At the DFT-HSE06 level, Sr2YBiO2Te3 (Cm) (-2.4% biaxial strain in the (001) plane) shows a computed minimum direct energy gap of 2.416 eV, a strain energy of 8.563 meV per atom and a mean in-plane normal stress in the tension-positive convention of -2.060 GPa.

According to DSH+SOC, ZnWN2 (P63/mmc) has a computed minimum direct energy gap of 2.269 eV.

At the DFT-HSE06 level, Ca2GaNbO6 (I4/m) shows a computed minimum direct energy gap of 5.350 eV.

At the LAK level, Mg$_2$AsN$_3$ (No. 36) shows a computed minimum direct energy gap of 3.848 eV.